We ran r2SCAN+rVV10 on a Zr atom (in C12H33N4Zr; bonded to 4 N, and to 2 O of the surface) of reacted Zr(NEtMe)4 (turned into C12H33N4Zr (with H from the slab, on Ga and O)) on amorphous InGaZnO4 with 6.9 OH per nm² (coverage 0.43 per nm²) (remark: one small patch, and a learned potential made the glass; the surface is metastable, as it has a lower form; other products may be lower) and found that its shortest bond length Zr-N is 2.09 Å, its longest bond length Zr-N is 2.44 Å, its shortest bond length Zr-O (to the surface) is 2.08 Å, its longest bond length Zr-O (to the surface) is 2.18 Å and its height above the adsorbate-free surface's top heavy atom is 1.2 Å.